{"compound": "ordered ZnSe₀.₅Te₀.₅", "space_group": "P3m1, no. 156", "method": "Stillinger-Weber (force field)", "shear modulus (Hill average) [GPa]": 31.31, "Young's modulus (Hill average) [GPa]": 82.57, "elastic constant C11 [GPa]": 131.9, "elastic constant C12 [GPa]": 62.81, "elastic constant C13 [GPa]": 47.16, "elastic constant C33 [GPa]": 110.2}
{"compound": "BiCd₂AcO₆", "space_group": "R3, no. 146", "method": "MACE-MPA-0 (machine-learned potential)", "shear modulus (Hill average) [GPa]": 37.51, "Young's modulus (Hill average) [GPa]": 100.3, "elastic constant C11 [GPa]": 171.3, "elastic constant C12 [GPa]": 97.59, "elastic constant C13 [GPa]": 70.93, "elastic constant C33 [GPa]": 123.1}
{"compound": "Al₃Ga₂InAs₆", "space_group": "P3m1, no. 156", "method": "PET-OMat-S (machine-learned potential)", "shear modulus (Hill average) [GPa]": 35.25, "Young's modulus (Hill average) [GPa]": 88.59, "elastic constant C11 [GPa]": 110.6, "elastic constant C12 [GPa]": 40.72, "elastic constant C13 [GPa]": 28.89, "elastic constant C33 [GPa]": 128.2}
{"compound": "CdSr₂AsSb", "space_group": "Cmc2₁, no. 36", "method": "PET-OMat-S (machine-learned potential)", "shear modulus (Hill average) [GPa]": 21.47, "Young's modulus (Hill average) [GPa]": 53.58, "Poisson's ratio (Hill average)": 0.248, "longitudinal speed of sound in a polycrystal [km/s]": 3.575, "transverse speed of sound in a polycrystal [km/s]": 2.070, "elastic Debye temperature [K]": 215.2}
{"compound": "RbSbSeTe", "space_group": "R3m, no. 160", "method": "PET-OMAD-S (machine-learned potential)", "shear modulus (Hill average) [GPa]": 15.07, "Young's modulus (Hill average) [GPa]": 38.51, "elastic constant C11 [GPa]": 50.93, "elastic constant C12 [GPa]": 16.27, "elastic constant C13 [GPa]": 20.40, "elastic constant C33 [GPa]": 43.78}
{"compound": "WPd3", "space_group": "Pm-3n", "system": "on the lattice of WNi3", "method": "PET-OMat-S (machine-learned potential)", "shear modulus (Hill average) [GPa]": 134.6, "Young's modulus (Hill average) [GPa]": 378.6, "elastic constant C11 [GPa]": 1185, "elastic constant C12 [GPa]": 416.1, "elastic constant C44 [GPa]": 54.37, "Poisson's ratio (Hill average)": 0.406}
{"compound": "LaCsSeTe", "space_group": "R3m, no. 160", "method": "SevenNet-0 (machine-learned potential)", "shear modulus (Hill average) [GPa]": 13.06, "Young's modulus (Hill average) [GPa]": 33.55, "elastic constant C11 [GPa]": 44.36, "elastic constant C12 [GPa]": 17.74, "elastic constant C13 [GPa]": 16.52, "elastic constant C33 [GPa]": 43.11}
{"compound": "Sc₂Cu₂SiGeSe₈", "space_group": "C2, no. 5", "method": "SevenNet-0+D3(BJ) (machine-learned potential)", "shear modulus (Hill average) [GPa]": 10.76, "Young's modulus (Hill average) [GPa]": 29.32, "Poisson's ratio (Hill average)": 0.362, "longitudinal speed of sound in a polycrystal [km/s]": 3.300, "transverse speed of sound in a polycrystal [km/s]": 1.534, "elastic Debye temperature [K]": 176.8}
{"compound": "NaMgSbCl6", "space_group": "P312", "method": "MACE-MPA-0+D3(BJ) (machine-learned potential)", "shear modulus (Hill average) [GPa]": 11.09, "Young's modulus (Hill average) [GPa]": 28.77, "elastic constant C11 [GPa]": 46.72, "elastic constant C12 [GPa]": 23.13, "elastic constant C13 [GPa]": 13.61, "elastic constant C33 [GPa]": 29.10}
{"compound": "Ta3Sc2S6", "space_group": "R32", "method": "PET-MAD-S 1.6 (machine-learned potential)", "shear modulus (Hill average) [GPa]": 80.00, "Young's modulus (Hill average) [GPa]": 193.4, "elastic constant C11 [GPa]": 200.6, "elastic constant C12 [GPa]": 53.53, "elastic constant C13 [GPa]": 63.68, "elastic constant C33 [GPa]": 237.6}
{"compound": "HAlTeO5", "space_group": "C2/c", "method": "MACE-MPA-0 (machine-learned potential)", "shear modulus (Hill average) [GPa]": 43.34, "Young's modulus (Hill average) [GPa]": 106.3, "Poisson's ratio (Hill average)": 0.227, "longitudinal speed of sound in a polycrystal [km/s]": 5.532, "transverse speed of sound in a polycrystal [km/s]": 3.289, "elastic Debye temperature [K]": 470.9}
{"compound": "cubic Laves phase Ni₂Ca", "method": "MACE-MPA-0 (machine-learned potential)", "shear modulus (Hill average) [GPa]": 41.31, "Young's modulus (Hill average) [GPa]": 105.8, "elastic constant C11 [GPa]": 125.9, "elastic constant C12 [GPa]": 57.25, "elastic constant C44 [GPa]": 46.76, "Poisson's ratio (Hill average)": 0.280}